DFT results

Compound & Space group & System & Theory & Remark & Result \\
\hline
Lu3O14Ta2Y3 & #5 & under +1.2% shear between [010] and [001] & r2SCAN+rVV10 & - & calculated band gap 3.90 eV \\
MgB2GeO6 & R-3 & - & TM & - & cell volume per atom 8.7 Å³ per atom \\
HgMgPb2S4 & #25 & - & DFT-PBEsol & - & enthalpy of formation -0.61 eV per atom \\
Co2Ni3Si10 & #71 & - & MACE-MPA-0 (machine-learned potential) & without LO-TO splitting & top zone-centre optical mode 360 cm-1 \\
AsNi5V & #123 & - & SevenNet-0 (machine-learned potential) & - & lowest q = 0 optical phonon frequency ν_opt (minus sign if imaginary) 123.6 cm-1 \\
ordered Al0.5Ga0.5N & #156 & - & DFT-r2SCAN & - & reciprocal of the direction-averaged inverse hole effective mass 0.642 m0 \\
Al2O5Ti & #58 & - & DD-PBE0 & - & calculated band gap 6.66 eV \\
AgCo4Cu & #38 & - & PET-OMat-S (machine-learned potential) & - & bulk modulus 156 GPa \\
BiGeScTe4 & - & ultrathin sheet, biaxial in-plane strain ε = +1.5% & DFT-HSE06 & - & calculated band gap 1.19 eV \\
FeTa2W & #123 & ferromagnetic configuration & BLYP+SOC & - & density of electronic states g(E) within roughly 0.4 eV on either side of the Fermi level 0.711 states/eV per atom; max. atomic spin moment ms 0.833 μB; magnitude of the largest atomic orbital magnetic moment 0.050 μB \\
As2AuCuO2Se2 & #115 & - & revTPSS & doubtful: it includes the strain energy of another functional's geometry & enthalpy of formation -0.26 eV per atom \\
AgHf3Sb2Zr3 & #189 & - & DFT (LDA) & - & density of electronic states g(E) within roughly 0.2 eV on either side of the Fermi level 0.708 states/eV per atom \\